r²SCAN+rVV10//rev-vdW-DF2 gives the reaction Si3H8* + F* → SiH3SiH2SiH2* + HF* on Mo/Si-terminated tetragonal MoSi2(110) (remark: not checked against measurements; an adsorbate has partly split; a bond is so stretched that an adsorbate may be little more than its pieces) a reaction energy with each species adsorbed separately of 0.71 eV.

rev-vdW-DF2 on r²SCAN+rVV10 geometries predicts that the reaction W-O + H2 → W-H + H-O of one molecule with one W-O bond in WO3 in the amorphous state (at one 1.7 Å bond picked for a low product, with the attacked W bonded to 4 O, and the leaving O to 1 W) (remark: the same calculation in r2SCAN+rVV10 missed its lab check on reaction energies; a learned potential made the glass; other bonds change too; its cells are open ones, with large voids; the search is unsure in glasses with a metal; reducing the cations instead may be far more favourable; the attacked bond doesn't fully break) has an energy of reaction from the separated gas molecule and glass, negative when energetically favored of -0.23 eV.

PBE0-D3(BJ) on r²SCAN+rVV10 geometries predicts that the reaction Si-O + HCl → Si-Cl + H-O of one molecule with one Si-O bond in x = 1.75 composition of a-SiOₓ modeled by Si40O70 (lowest value found among bonds of this type) (remark: the same calculation in r2SCAN+rVV10 missed its lab check on reaction energies; the glass is a bond-switching model) has an energy of reaction from the separated gas molecule and glass, negative when energetically favored of -0.33 eV.

r²SCAN+rVV10//rev-vdW-DF2 gives the splitting of Al(C2H5)2F* into Al(C2H5)F* and C2H5* on the Ni2Al3(10-11) surface with aluminum as the outermost layer (remark: this method puts whole depositions too far uphill) a reaction energy with each species adsorbed separately of -0.37 eV.

r²SCAN+rVV10//rev-vdW-DF2 gives the reaction Al(C2H5)Cl* → AlCl* + C2H5* on Al/Cu-terminated η2-CuAl(001) (axes b < c < a) (remark: this method puts whole depositions too far uphill) a reaction energy with each species adsorbed separately of 0.13 eV.

optB88-vdW//rev-vdW-DF2 gives Hf(NH2)Cl* → Hf(HCl)(NH)* on Hf/N-terminated HfN(100) (remark: this method puts whole depositions too far uphill) a reaction energy with each species adsorbed separately of 3.36 eV.

optB88-vdW//rev-vdW-DF2 gives the reaction CH3OH* → CH2OH* + H* on Mo(321) precovered with 2.4 (Cp) per nm² (1.67 nm² cell) (remark: not checked against measurements; the layer has a lower arrangement that the search missed) a reaction energy with each species adsorbed separately of -0.25 eV.

RPBE//rev-vdW-DF2 predicts that the reaction Ru(EtCp)* → Ru(cyclo[C(CH2CH2)CHCHCHCH])* + H* on Al/Ru-terminated RuAl(110) (remark: this method puts whole depositions too far uphill) has a reaction energy with each species adsorbed separately of 0.46 eV.

RPBE//rev-vdW-DF2 gives the C2H2* → 2 CH* step on the Al/Co-terminated CoAl(110) surface at a precoverage of 7.7 Al(CH3) per nm² (A = 0.91 nm²) (remark: not checked against measurements; may include the slab's own magnetism) a reaction energy with each species adsorbed separately of 0.10 eV.

PBE0-D3(BJ) on r²SCAN+rVV10 geometries gives the reaction Zn-O + HCl → Zn-Cl + H-O of one molecule with one Zn-O bond in InGaZnO4 in the amorphous state (for cleavage of one typical 1.95 Å bond between the Zn under attack (bound to 4 O) and the departing O (bound to 2 Zn and 2 In, at 93°, 93° and 127° to that bond)) (remark: the same calculation in r2SCAN+rVV10 missed its lab check on reaction energies; a learned potential made the glass; other bonds change too; the search is unsure in glasses with a metal; the molecule falls apart with no barrier; the attacked bond doesn't fully break) an energy of reaction from the separated gas molecule and glass, negative when energetically favored of 1.07 eV.

r²SCAN+rVV10 gives the ligand transfer Cl* + Ga(CH3)3 → CH3* + GaCl(CH3)2, which hands CH3 to a top Cu atom (originally bonded to 3 Cl) on (110) CuCl (cell area 1.60 nm²) (remark: not checked against measurements; other bonds change too; the whole slab distorted, so it may not be the real surface) a ΔE_rxn (separated reactants → adsorbed products, before desorption) of -0.50 eV.

rev-vdW-DF2 gives SiH3CH3* dissociation to CH3* and SiH3* on the Si-terminated Mo3Si(110) surface at a precoverage of 17.7 F nm⁻² (A = 1.35 nm²) (remark: not checked against measurements; the surface itself rearranges; the layer rearranges into a higher form than its reference, and a lower one may exist) a reaction energy with each species adsorbed separately of 2.98 eV.

r²SCAN+rVV10//rev-vdW-DF2 gives the reaction Si2H6* + Cl* → SiH3SiH2* + HCl* on Ni/Si-terminated NiSi(010) (axes b < a < c) (remark: not checked against measurements; an adsorbate has partly split) a reaction energy with each species adsorbed separately of 0.92 eV.

RPBE//rev-vdW-DF2 predicts that the dissociation of adsorbed HCO into adsorbed CO and adsorbed H on the Si-terminated (021) surface of ZrSi2 (c < a < b setting) (remark: not checked against measurements) has a reaction energy with each species adsorbed separately of -0.19 eV.

RPBE//r²SCAN+rVV10 gives the etch step F(g) → F (on its neighbour Si), with the surface's Si-Si parted (the first reaction of F• near the Ge-Si back bond of (*Si)2(*SiF)GeF; Ge in place of the reacting Si atom) on Si(100)-(2×1) passivated with one F per dimer atom (two per dimer) (cell area 1.18 nm²) (remark: not checked against measurements) a product energy with respect to the separated reactants of -3.06 eV.

r²SCAN+rVV10//rev-vdW-DF2 predicts that MoN(PF3)* → Mo(PF3)* + N* on the Mo/N-terminated β-Mo2N(001) surface (remark: this method puts whole depositions too far uphill; a ligand is bound by another atom than usual) has a reaction energy with each species adsorbed separately of 0.16 eV.

rev-vdW-DF2 gives the reaction CH3O* → HCHO* + H* on Rh(100) (remark: not checked against measurements) a reaction energy with each species adsorbed separately of -0.36 eV.

r²SCAN+rVV10 predicts that the etch step (*CH2)(*O)2SiF + H(g) → (*CH2)(*O)SiF• + *OH (H• breaking the Si-O back bond, from the O side; CH2 in place of one of the site's O neighbours) on SiO2(101) surface in the α-cristobalite phase with a silanol number of 4.9 OH/nm² (single silanols) (in-plane cell area of 1.63 nm²) (remark: not checked against measurements) has an energy of reaction (infinitely separated reactants to product) of 1.14 eV.

r²SCAN+rVV10//rev-vdW-DF2 predicts that CH3NHCH* → CH3NHC* + H* on Co/Si-terminated CoSi2(110) (remark: not checked against measurements) has a reaction energy with each species adsorbed separately of 0.42 eV.

rev-vdW-DF2 predicts that the F-transfer step from adsorbed CF4 to the Ir(100) surface, CF4* → CF3* + F* (remark: not checked against measurements) has a reaction energy with each species adsorbed separately of -0.42 eV.

RPBE//rev-vdW-DF2 predicts that the reaction Ti(Cp)* + H* → Ti* + CpH* on Si/Ti-terminated C54-TiSi2(131) (axes a < b < c) (remark: this method puts whole depositions too far uphill) has a reaction energy with each species adsorbed separately of 1.71 eV.

rev-vdW-DF2 gives CH3I(a) → CH3(a) + I(a) on the Si-terminated (110) face of Mo5Si3 (remark: not checked against measurements) a reaction energy with each species adsorbed separately of -1.62 eV.

PBE0-D3(BJ) on r²SCAN+rVV10 geometries gives the reaction Si-N + H2 → Si-H + H-N of one molecule with one Si-N bond in amorphous SiCN:H with a hydrogen content of 21 at.% (simulation cell Si46N32C26H28) (lowest value found among bonds of this type) (remark: the same calculation in r2SCAN+rVV10 missed its lab check on reaction energies; the glass is a bond-switching model; this glass's gap and easiest reactions may be those of defects) an energy of reaction from the separated gas molecule and glass, negative when energetically favored of -1.03 eV.

RPBE//r²SCAN+rVV10 gives the reaction CH3* + H* → CH4(g) (recombinative desorption) at two neighbouring top atoms (C-CH3 and C-H) on diamond(111) otherwise covered with H (simulation cell of area 0.88 nm²) (remark: not checked against measurements) an E(separated products) − E(initial state) of 2.44 eV.